DFT results

orthorhombic ZnCdMg2O4 in Amm2, orthorhombic was studied in r2SCAN, where its theoretical band gap Eg equals 1.84 eV.
trigonal AlB3P2As2 in P3m1, trigonal (+2% biaxial strain in the (0001) plane) was studied in revTPSS, where its theoretical band gap Eg equals 0.00 eV.
orthorhombic W2MoN6 in C222, orthorhombic was studied in PBEsol, where its theoretical band gap Eg equals 0.66 eV.
Within GAM, monoclinic CaTeO4 in P2/c, monoclinic is found to have an electron effective mass of 0.52 m_0.
Within PBEsol, cubic CuMoTiHf in F-43m, cubic is found to have a volume per atom of 15.8 A^3/atom.
hexagonal Ti2Ge in P6_3/mmc, hexagonal was studied in PBEsol, where its wavenumber of the lowest-lying optical phonon at the Brillouin zone centre (negative if imaginary) equals 117.4 cm⁻¹.
tetragonal GaAlN2 in P-4m2, tetragonal was studied in LDA (remark: doubtful: it includes the strain energy of another functional's geometry), where its E_form equals -1.18 eV per atom.
tetragonal Ga2ZnTe4 in P-42m, tetragonal was studied in PBEsol, where its wavenumber of the lowest-lying optical phonon at the Brillouin zone centre (negative if imaginary) equals 52.67 cm⁻¹.